Calculations on MgGaNOF6 (Ima2) with r²SCAN yield a crystal density of 2.96 g/cm^3, an E_hull (compound itself excluded from the hull) of -19 meV per atom and an atomisation energy per atom of 4.21 eV/atom.
With r²SCAN, we obtain for W3O5 (Cmcm) a crystal density of 11.17 g/cm^3, an E_hull (compound itself excluded from the hull) of 311 meV per atom, an atomisation energy per atom of 6.42 eV/atom and an electronic density of states at the Fermi level N(EF) of 0.24 per eV per atom.
Calculations on CdBeO2 (P4/nmm) with r²SCAN yield a crystal density of 5.76 g/cm^3, an E_hull (compound itself excluded from the hull) of 288 meV per atom and an atomisation energy per atom of 4.47 eV/atom.
With r2SCAN+U+rVV10, we obtain for CoSbO3 (Pc) a crystal density of 6.18 g/cm^3 and an E_hull (compound itself excluded from the hull) of 105 meV per atom.
With r²SCAN, we obtain for CsZr3F13 (P-3m1) a crystal density of 4.10 g/cm^3, an E_hull (compound itself excluded from the hull) of 23 meV per atom and an atomisation energy per atom of 5.66 eV/atom.
With rev-vdW-DF2, we obtain for Bi2PoTe2 (R-3m) a crystal density of 8.24 g/cm^3, an E_hull (compound itself excluded from the hull) of 16 meV per atom and an electronic density of states at the Fermi level N(EF) of 0.00 per eV per atom.
With r²SCAN, we obtain for rock-salt RbBr (Fm-3m) a crystal density of 3.31 g/cm^3 and an atomisation energy per atom of 3.03 eV/atom. When it is measured, the density is 3.35 g/cm³ (face-centred cubic) and the cohesive energy is 584 kJ/mol, or 3.03 eV per atom (heats of formation).
Calculations on CaHfO (P3m1) with r²SCAN yield a crystal density of 7.76 g/cm^3, an E_hull (compound itself excluded from the hull) of 35 meV per atom, an atomisation energy per atom of 5.87 eV/atom and an electronic density of states at the Fermi level N(EF) of 0.22 per eV per atom.
With r2SCAN+U, we obtain for AlVO(BO3) (Pnma) a crystal density of 3.98 g/cm^3 and an E_hull (compound itself excluded from the hull) of 67 meV per atom.
Calculations on WMo3N6 (P6322) with r²SCAN yield a crystal density of 8.61 g/cm^3, an E_hull (compound itself excluded from the hull) of -30 meV per atom, an atomisation energy per atom of 5.92 eV/atom and an electronic density of states at the Fermi level N(EF) of 0.02 per eV per atom.
With r²SCAN, we obtain for Ga6Se (P21/c) a crystal density of 5.55 g/cm^3, an E_hull (compound itself excluded from the hull) of 65 meV per atom, an atomisation energy per atom of 2.93 eV/atom and an electronic density of states at the Fermi level N(EF) of 0.18 per eV per atom.
With r²SCAN, we obtain for SrLa2ZnO5 (C2/m) a crystal density of 6.10 g/cm^3, an E_hull (compound itself excluded from the hull) of 24 meV per atom and an atomisation energy per atom of 5.87 eV/atom.
Calculations on ZnSnSiO5 (Cmme) with r2SCAN+rVV10 yield a crystal density of 5.14 g/cm^3, an E_hull (compound itself excluded from the hull) of 176 meV per atom and an atomisation energy per atom of 5.16 eV/atom.
Calculations on RaAg2Au4 (I4/mmm) with r²SCAN yield a crystal density of 13.37 g/cm^3, an E_hull (compound itself excluded from the hull) of 65 meV per atom, an atomisation energy per atom of 3.29 eV/atom and an electronic density of states at the Fermi level N(EF) of 0.36 per eV per atom.
With r²SCAN, we obtain for Y3Fe7Os2 (R-3m) a crystal density of 8.84 g/cm^3, an E_hull (compound itself excluded from the hull) of 112 meV per atom, an atomisation energy per atom of 5.12 eV/atom and an electronic density of states at the Fermi level N(EF) of 0.53 per eV per atom.
Calculations on Cu7MgRh6O14 (P-1) with r²SCAN yield a crystal density of 6.70 g/cm^3, an E_hull (compound itself excluded from the hull) of -5 meV per atom, an atomisation energy per atom of 4.58 eV/atom and an electronic density of states at the Fermi level N(EF) of 0.38 per eV per atom.
With r²SCAN, we obtain for TaMo2N5 (Pca21) a crystal density of 8.22 g/cm^3 and an atomisation energy per atom of 6.02 eV/atom.
With r²SCAN, we obtain for BeWO4 (F-43m) a crystal density of 3.58 g/cm^3 and an atomisation energy per atom of 6.34 eV/atom.
With r²SCAN, we obtain for Fe2Ni2Ir (C2/m) a crystal density of 11.50 g/cm^3, an E_hull (compound itself excluded from the hull) of 56 meV per atom, an atomisation energy per atom of 5.25 eV/atom and an electronic density of states at the Fermi level N(EF) of 0.61 per eV per atom.
With r2SCAN+rVV10, we obtain for Bi2WTe5 (P21/m) a crystal density of 7.91 g/cm^3, an E_hull (compound itself excluded from the hull) of 127 meV per atom, an atomisation energy per atom of 3.33 eV/atom and an electronic density of states at the Fermi level N(EF) of 0.18 per eV per atom.
Calculations on YScZrO5 (P1) with r²SCAN yield a crystal density of 5.03 g/cm^3 and an E_hull (compound itself excluded from the hull) of 22 meV per atom.
Calculations on Ta2NiO4Se2 (Pm) with r2SCAN+rVV10 yield a crystal density of 7.94 g/cm^3, an E_hull (compound itself excluded from the hull) of 108 meV per atom, an atomisation energy per atom of 6.34 eV/atom and an electronic density of states at the Fermi level N(EF) of 0.22 per eV per atom.
With r2SCAN+rVV10, we obtain for Ge3S5 (Pcca) a crystal density of 2.98 g/cm^3, an E_hull (compound itself excluded from the hull) of 89 meV per atom and an atomisation energy per atom of 3.73 eV/atom.
Calculations on Mg3SiPN5 (P1) with r2SCAN+rVV10 yield a crystal density of 3.15 g/cm^3, an E_hull (compound itself excluded from the hull) of 25 meV per atom and an atomisation energy per atom of 5.03 eV/atom.
Calculations on Y2ScNi2Bi5 (P-4m2) with r2SCAN+rVV10 yield a crystal density of 9.35 g/cm^3, an E_hull (compound itself excluded from the hull) of 28 meV per atom, an atomisation energy per atom of 4.19 eV/atom and an electronic density of states at the Fermi level N(EF) of 0.40 per eV per atom.
With r²SCAN, we obtain for SrZnO (C2/m) a crystal density of 5.71 g/cm^3, an E_hull (compound itself excluded from the hull) of 40 meV per atom, an atomisation energy per atom of 3.99 eV/atom and an electronic density of states at the Fermi level N(EF) of 0.09 per eV per atom.
With r²SCAN, we obtain for LaPrAl2O6 (Pmma) a crystal density of 6.59 g/cm^3 and an E_hull (compound itself excluded from the hull) of 1 meV per atom.
Calculations on Fe3O4 (I212121) with r2SCAN+U yield a crystal density of 5.08 g/cm^3 and an E_hull (compound itself excluded from the hull) of 16 meV per atom. Measurements on Fe3O4 (inverse spinel, Fd-3m) find a density of 5.2 g/cm³.
Calculations on Y2Ge3N4 (P21/c) with r²SCAN yield a crystal density of 5.45 g/cm^3, an E_hull (compound itself excluded from the hull) of 92 meV per atom, an atomisation energy per atom of 5.18 eV/atom and an electronic density of states at the Fermi level N(EF) of 0.04 per eV per atom.
With r²SCAN, we obtain for dolomite CaMg(CO3)2 (R-3) a crystal density of 2.88 g/cm^3, an E_hull (compound itself excluded from the hull) of -6 meV per atom and an atomisation energy per atom of 5.93 eV/atom. Experiment gives it a density of 2.85 g/cm³ (dolomite).
With r2SCAN+rVV10, we obtain for NbSbO5 (P21/c) (treated as non-magnetic) a crystal density of 6.02 g/cm^3 and an atomisation energy per atom of 5.61 eV/atom.
With r²SCAN, we obtain for Co2RhGa4 (I4/mmm) a crystal density of 8.58 g/cm^3, an E_hull (compound itself excluded from the hull) of 66 meV per atom, an atomisation energy per atom of 4.05 eV/atom and an electronic density of states at the Fermi level N(EF) of 0.37 per eV per atom.